electron-induced loss of a singly charged iodine cation from gas-phase AlFI2 leaving neutral AlFI and 2 free electrons by B2GP-PLYP-D3(BJ)//ωB97X-D3(BJ) (remark: not checked against measurements) => thermochemical threshold E_th(0 K) 13.65 eV
gas-phase dissociative electron attachment e⁻ + InH2(OiPr) → InH2 + OiPr⁻ by ωB97M-V//ωB97X-D3(BJ) (remark: not checked against measurements) => thermochemical threshold E_th(0 K) 1.66 eV
amorphous In-Ga-Zn oxide (In:Ga:Zn = 5:1:3), O atom (bonded to 2 In and 2 Zn; 3.43 Å from the defect) at interstitial H (charge -1; as a hydroxyl; nearest metals Zn at 2.7 Å, In at 2.8 Å, In at 2.8 Å, In at 2.8 Å and Zn at 2.9 Å) by HSE06 on r²SCAN geometries (remark: such values missed their lab check; a learned potential made the glass; it may ionize in a larger cell; metals trap two of the electrons, and in HSE06 such forms are almost never as stable as charge +1; includes a lasting rearrangement of the glass; the sign means little, as η is near 1) => electric quadrupole coupling constant C_Q of the O-17 nucleus -2.09 MHz
NbF4(a) → NbF3(a) + F(a) on the Si-terminated (10-12) face of NbSi2 by RPBE//rev-vdW-DF2 (remark: this method puts whole depositions too far uphill; the surface itself rearranges) => reaction energy with each species adsorbed separately 0.03 eV
Si(111), with one H on each top Si atom by HSE06//r²SCAN+rVV10 (remark: a thin slab's edges, which may be those of its other face) => vacuum-aligned VBM energy -5.15 eV, CBM vs. vacuum -3.45 eV
gas-phase dissociation TiEtCl2 → TiEtCl + Cl by B2GP-PLYP-D3(BJ)//ωB97X-D3(BJ) (remark: not checked against measurements) => energy required to break the bond at T = 0 K 4.85 eV
amorphous Al2O3 with 7.2 OH per nm², reaction [C4H9O3P]H* + Ru(EtCp)2 → [C4H9O3P]Ru(EtCp)* + EtCpH (Ru(EtCp)2 = bis(ethylcyclopentadienyl)ruthenium) at a full inhibitor layer of butylphosphonic acid (bound by BuPO3H2 + OH* → PC4H10O3* + H2O; 5.4 per nm²), 1.11 nm² cell, gas at 10 Pa by transition-state theory on r²SCAN+rVV10 (remark: not checked against measurements; an unconfirmed saddle; one patch of a glass that a learned potential made; the reference layer relaxed to a lower form; the separated products may be too high; the slab has a lower form; with estimated vibrations) => base-10 logarithm of the per-site net rate in s⁻¹ at 150 °C, assuming no competing reactions -37.5, base-10 logarithm of the per-site net rate in s⁻¹ at 250 °C, assuming no competing reactions -30.8, base-10 logarithm of the per-site net rate in s⁻¹ at 350 °C, assuming no competing reactions -26.3
Ni4 cluster on freestanding monolayer MoS2 with one in 16 top S atoms missing, lowest-energy structure found, unreacted with the surface by PBEsol (remark: the same calculation in r2SCAN+rVV10 missed its lab check; each separated part has a vacancy of its own) => island binding energy per atom with respect to well-separated adatoms (> 0 if bound) -0.36 eV, detachment energy of one atom to an isolated adatom -0.78 eV, energy required to break up into separate 2- and 2-atom clusters on the surface 0.13 eV
SiO2 on Si(001), Si atom (bonded to 3 O at 1.61 to 1.63 Å and 1 S at 2.12 Å; bonded to the added S; 3.2 Å into the amorphous SiO2 from the interface) at a Si dangling bond (backed by three O) with added SH (charge 0; 3.3 Å into the amorphous SiO2 from the interface) in a stack by PBEsol ΔSCF on HSE06 geometries (remark: atoms' shifts narrowly missed their lab check; one small model of the interface; the frozen core made Si's shifts 12% too large in test molecules) => ΔBE (Si 2p, same atom, with defect minus without) 0.40 eV, Si 2p ΔBE, initial-state part (with defect minus without, same atom) 0.67 eV, final-state component of the Si 2p CLS vs. the same atom in the defect-free cell -0.27 eV
Au1 Ga1 Li2 (F-43m) by r²SCAN (remark: not checked against measurements) => percentage Li s character of the projected density of states at the Fermi level 6 %, Li-p fraction of the projected DOS at the Fermi energy 5 %, percentage Au s character of the projected density of states at the Fermi level 4 %, Au-p fraction of the projected DOS at the Fermi energy 6 %, Au d contribution to the projected density of states at the Fermi level 10 %, percentage Ga s character of the projected density of states at the Fermi level 5 %
CF3COOH adsorbed on the (0001) face of β-Si3N4 carrying 6.0 × 10¹⁴ cm⁻² NH2 and 6.0 × 10¹⁴ cm⁻² NH, coverage 0.67 per nm², reacted: split into C2O2F3 (unbound) and H (on N), 1 O-H bond opened by HSE06-D3//r²SCAN+rVV10 (remark: not checked against measurements) => energy of reactive adsorption from the gas phase, negative for exothermic adsorption -1.14 eV
4H-SiC (P63mc), Ru_Si, 4H polytype, hexagonal Si site, neutral charge state, orientationally averaged by r²SCAN + T-matrix and Boltzmann transport (remark: this method missed its lab check) => threshold defect concentration (10% decrease in lattice thermal conductivity κ_lat, 300 K) 1.5e+18 cm⁻³, threshold defect concentration (50% decrease in lattice thermal conductivity κ_lat, 300 K) 5.4e+19 cm⁻³
OH-terminated a-WO3 (4.1 OH/nm²) as a model for tungsten native oxide, HfCl4 adsorbed on a full inhibitor layer of acetic acid (bound by AcOH + OH* → C2H3O2* + H2O; 3.4 per nm²), less one molecule per cell,, slab cell with a surface area of 1.46 nm² by transition-state theory on HSE06-D3(BJ)//r²SCAN+rVV10 (remark: not checked against measurements; a structure isn't fully relaxed; one patch of a glass that a learned potential made; with estimated vibrations) => molecular desorption activation energy from the local Arrhenius slope at 250 °C 1.43 eV, common logarithm of k_des in s⁻¹ for the molecularly adsorbed species leaving intact at 150 °C 0.0, common logarithm of k_des in s⁻¹ for the molecularly adsorbed species leaving intact at 250 °C 3.3, common logarithm of k_des in s⁻¹ for the molecularly adsorbed species leaving intact at 350 °C 5.5
gas-phase dissociative ionization e⁻ + Zr(NMe2)(OH)2 → Zr(NMe2)(OH)⁺ + OH + 2 e⁻ by B2GP-PLYP-D3(BJ)//ωB97X-D3(BJ) (remark: not checked against measurements) => thermochemical threshold E_th(0 K) 11.35 eV
gaseous GaMe3(OH2), name: aquatrimethylgallium by PBE0-D3(BJ)//ωB97X-D3(BJ) (remark: not checked against measurements; the ion is at best metastable) => VDE (fragmented anion, loosely held together) 1.14 eV
alpha-quartz SiO2 (P3221), nearest-neighbor Ga_Si–C_O pair, charge -1, spin 1, about C1 symmetry, nucleus: Si with 3 O at 1.62 to 1.63 Å and 1 C at 1.77 Å, 1.77 Å from the atom with the most spin by HSE06 (remark: the isotropic part lacks core polarization) => ²⁹Si a_iso 20.8 MHz, ²⁹Si anisotropic HFCC A_aniso (A∥ = A_iso + 2A_aniso) 2.11 MHz